First-principles data

Task: estimate the r2SCAN result for rhombohedral BiNi2ScO6 in R3.
Answer: largest atomic moment 1.59 μB, magnetisation 0.00 T and lead of parallel spins over the best other order -53 meV per magnetic atom

Task: estimate the r2SCAN result for tetragonal MnPd4 in I4/m.
Answer: mean energy of a set of vacancies 1.38 eV

Task: estimate the r2SCAN result for Zr6PdPb2 in P-62m.
Answer: calculated band gap 0.00 eV

Q: What does r2SCAN+rVV10 give for monoclinic ordered CaSnAs1.5P0.5 in C2?
A: The density is 4.23 g/cm³, the energy above competing phases is 138 meV/atom and the cohesive energy is 3.62 eV/atom.